tetragonal barium molybdate, Rh$_{\mathrm{Mo}}$ defect, 1-in-4 replacement by r²SCAN => substitution energy 8.51 eV
Hg$_{2}$Zn$_{6}$S$_{5}$Se$_{3}$ (R3m, rhombohedral), As$_{\mathrm{Se}}$ defect (site 1 of 3), 1-in-9 replacement by r²SCAN => substitution energy 2.06 eV
Ca2Au3Bi (P6/mmm), Zr substituting for Ca (next to 12 Au and 2 Ca), 1 in 12 by PET-OMat-S (machine-learned potential) => substitution energy 0.62 eV
Fe5Ni4 (I4/mmm), Mn substituting for Fe (next to 4 Fe and 8 Ni), 1 in 15 by PBEsol => substitution energy 0.44 eV
TiSnPt$_{2}$S$_{8}$ (P2/m, monoclinic), Rh$_{\mathrm{Pt}}$ defect (site 1 of 2), 1-in-4 replacement by r²SCAN+rVV10 => substitution energy 0.26 eV
C54 titanium disilicide (Fddd, orthorhombic), W$_{\mathrm{Si}}$ defect, 1-in-24 replacement by HSE06 => substitution energy 2.20 eV
Nb4InGaB2 (P-6m2), Hg substituting for Ga, 1 in 4 by OFR2 (remark: doubtful: it includes the strain energy of another functional's geometry) => substitution energy 1.06 eV
Ba$_{2}$MgPtO$_{6}$ (Fm$\bar{3}$m, cubic), Zn$_{\mathrm{Mg}}$ defect, 1-in-4 replacement by HSE06 (remark: doubtful: the cells may be in different spin or electronic states, so their differences needn't come from the stated change) => substitution energy 2.90 eV
NbVO$_{5}$ (C2/m, monoclinic), Ti$_{\mathrm{Nb}}$ defect, 1-in-6 replacement by r²SCAN+D3(BJ) => substitution energy 1.60 eV
LaRhSn$_{5}$ (P4/mmm, tetragonal), Ga$_{\mathrm{Sn}}$ defect (11-fold site), 1-in-20 replacement by PBEsol => substitution energy -0.11 eV
RuAl2 (I4/mmm), Ti substituting for Al, 1 in 18 by r²SCAN+D3(BJ) => substitution energy 0.62 eV
CaScCuS$_{3}$ (Cmcm, orthorhombic), Pb$_{\mathrm{Sc}}$ defect, 1-in-6 replacement by r²SCAN+rVV10 => substitution energy 5.48 eV
cadmium cyanamide (R$\bar{3}$m, rhombohedral), Ge$_{\mathrm{C}}$ defect, 1-in-16 replacement by r²SCAN => substitution energy 3.20 eV
LiNbO3-type ZnSnO3 (R3c), Na substituting for Sn, 1 in 8 by SevenNet-l3i5 (machine-learned potential) => substitution energy 5.14 eV
alpha-nickel molybdate (C2/m, monoclinic), Fe$_{\mathrm{Ni}}$ defect (site 2 of 2), 1-in-4 replacement by LDA (remark: doubtful: it includes the strain energy of another functional's geometry) => substitution energy -0.80 eV
Fe$_{2}$Pd$_{5}$ (P$\bar{1}$, triclinic), Mn$_{\mathrm{Fe}}$ defect, 1-in-8 replacement by HSE06 (remark: doubtful: the cells may be in different spin or electronic states, so their differences needn't come from the stated change) => substitution energy -0.62 eV
Sr$_{2}$AuAg$_{3}$Al$_{4}$ (C222, orthorhombic), Si$_{\mathrm{Al}}$ defect (site 2 of 3), 1-in-12 replacement by mBEEF (remark: doubtful: it includes the strain energy of another functional's geometry) => substitution energy 0.54 eV
K$_{2}$TaNbO$_{6}$ (Cm, monoclinic), Hf$_{\mathrm{Ta}}$ defect, 1-in-4 replacement by r²SCAN => substitution energy 0.92 eV
AgIn5Te8 (P-42m), Cl substituting for Te (next to 3 In), 1 in 16 by SCAN+rVV10 (remark: doubtful: it includes the strain energy of another functional's geometry) => substitution energy -0.21 eV
Ga6AsSb5 (C2), Zn substituting for Ga (next to 4 Sb), 1 in 24 by PET-MAD-S 1.6 (machine-learned potential) => substitution energy 0.17 eV
Ta2NbMo2S10 (P1), Sb substituting for S (site 5 of 10), 1 in 20 by HSE06+D3(BJ) => substitution energy 2.50 eV
Y$_{3}$Sc$_{5}$N$_{8}$ (Cm, monoclinic), S$_{\mathrm{N}}$ defect (site 4 of 8), 1-in-16 replacement by r²SCAN+SOC (remark: doubtful: it includes the strain energy of another functional's geometry) => substitution energy 0.66 eV
CaLaGaSi (Amm2, orthorhombic), Ge$_{\mathrm{Si}}$ defect, 1-in-7 replacement by HSE06 => substitution energy -0.31 eV
TiGaF6 (R-3), Sn substituting for Ti, 1 in 4 by TM (remark: doubtful: it includes the strain energy of another functional's geometry) => substitution energy 3.27 eV
HfNbTi$_{2}$O$_{8}$ (Pmm2, orthorhombic), F$_{\mathrm{O}}$ defect (site 8 of 8), 1-in-16 replacement by HSE06 => substitution energy 0.10 eV
YSi2 (P6/mmm), Sn substituting for Y, 1 in 8 by PBEsol => substitution energy 3.47 eV
Mg4Ta3TiN8 (R-3m), O substituting for N (next to 3 Mg, 2 Ta and 1 Ti), 1 in 16 by r²SCAN => substitution energy -1.99 eV
GeSb$_{3}$Se$_{6}$ (P1, triclinic), Cl$_{\mathrm{Se}}$ defect (next to 1 Ge and 1 Sb), 1-in-18 replacement by rVV10 (remark: doubtful: the cells may differ in a second way, such as a distortion that only some of them made, so their differences needn't come from the stated change) => substitution energy -1.41 eV
Ga$_{2}$B$_{4}$As$_{3}$Sb$_{3}$ (P3m1, trigonal), Al$_{\mathrm{B}}$ defect (site 3 of 4), 1-in-12 replacement by HSE06 (remark: doubtful: it includes the strain energy of another functional's geometry) => substitution energy 0.07 eV
wolframite InTaO4 (P2/c), Sc substituting for In, 1 in 4 by r²SCAN => substitution energy -5.06 eV
Ca$_{2}$Ir$_{4}$CuGe$_{3}$ (C222, orthorhombic), Al$_{\mathrm{Ge}}$ defect (4-fold site), 1-in-9 replacement by PBEsol => substitution energy -0.21 eV
GaAl$_{3}$N$_{4}$ (P$\bar{4}$m2, tetragonal), Cd$_{\mathrm{Al}}$ defect (site 2 of 2), 1-in-24 replacement by r²SCAN+D3(BJ) (remark: doubtful: it includes the strain energy of another functional's geometry) => substitution energy 6.26 eV